LiMgInO3 (No. 44) | rSCAN (remark: doubtful) | hole effective mass (harmonic mean over directions) 1.169 m0
MgIr2Sn2 (P-3m1) | RPA@r2SCAN | formation enthalpy -0.37 eV per atom
BaZnCuSi (R3m) | vdW-DF | computed bandgap 0.00 eV
TaNb3AsN3 (No. 25) | LAK | density of electronic states g(E) within roughly 0.2 eV on either side of the Fermi level 0.388 states/eV per atom
Ge4S7O (P1) | PBEsol | longitudinal sound speed in the polycrystalline material 3.533 km/s | transverse sound velocity v_t of the polycrystalline aggregate 2.190 km/s | Debye temperature derived from elastic moduli 254.9 K
SrH2GeO2BrCl (No. 8) | HSE06 | computed lowest direct band-gap energy E_dir 3.944 eV
TaVN2 (P-6) | MS0 | density of electronic states g(E) within roughly 0.4 eV on either side of the Fermi level 0.211 states/eV per atom
Ba3LaN4 (No. 139) | PBEsol | elastic modulus C33 193.3 GPa | elastic modulus C44 37.86 GPa | Poisson's ratio ν_H in the Hill approximation 0.270 | longitudinal sound speed in the polycrystalline material 4.499 km/s | transverse sound velocity v_t of the polycrystalline aggregate 2.524 km/s | Debye temperature derived from elastic moduli 304.8 K
HfZr3C4 (No. 139) | PBEsol | formation enthalpy -0.95 eV per atom
Zr3Te (No. 221), lattice parameters set to Ti3Te values | HISS | density of electronic states g(E) within roughly 0.2 eV on either side of the Fermi level 0.828 states/eV per atom
SiF4 (I-43m), at 6 GPa | HSE06+BSE | E_b^exc of the direct-exciton ground state 2.799 eV | optical gap (lowest bright exciton) 8.963 eV | refractive index at λ = 589 nm from the Bethe–Salpeter equation 1.427
Hf3TaN3 (R3m) | OFR2 (remark: doubtful: it includes the strain energy of another functional's geometry) | formation enthalpy -1.47 eV per atom
SrNi2In3 (P6/mmm) | BLYP | density of electronic states g(E) within roughly 0.2 eV on either side of the Fermi level 0.757 states/eV per atom
CoPt2Pd2 (No. 107), lattice parameters set to CoPt2Ni2 values | mBEEF | magnetic moment per atom 0.55 μ_B/atom
TiPtS4 (No. 164) | optB88-vdW | mean atomic volume 19.6 Å3/atom
Pt4Al3Sn5 (No. 215) | r2SCAN-L (remark: doubtful) | density of electronic states g(E) within roughly 0.4 eV on either side of the Fermi level 0.260 states/eV per atom | mixing enthalpy with respect to Fm-3m PtSn2 and Fm-3m PtAl2 15.15 meV atom⁻¹
AlN (Fm-3m), -0.5% biaxial strain in the (111) plane | r2SCAN | ΔE vs. the undeformed cell 1.094 meV atom⁻¹ | half-trace of the in-plane stress tensor (compression negative) -3.959 GPa
Ca3SbIBr2 (P4/mmm) | rMS-RPBEl | hole effective mass (harmonic mean over directions) 0.388 m0
Cu2CdSnSeTe3 (No. 8) | PBEsol | K_0 54 GPa
strontium sulfide (SrS) (No. 160) | HSE06 | lattice constant a 4.185 angstrom | c-axis length 21.92 angstrom | theoretical density 3.586 g/cm^3 | mean nearest-neighbor separation 3.013 angstrom; vs experimental value: SrS (cubic, Fm-3m): density = 3.7 g/cm³ (288 K)
Y2AlGaO6 (No. 14) | PBEsol | ⟨ε_∞⟩ 4.335 | mean long-wavelength refractive index 2.082
CaCu2SiS4 (No. 121) | HSE06 (remark: doubtful: it includes the strain energy of another functional's geometry) | formation enthalpy -0.99 eV per atom
MgBeZn2S4 (No. 160) | mTASK | hole effective mass (harmonic mean over directions) 0.629 m0
HfZrNb2Ge2 (No. 107) | HISS | mean atomic volume 18.2 Å3/atom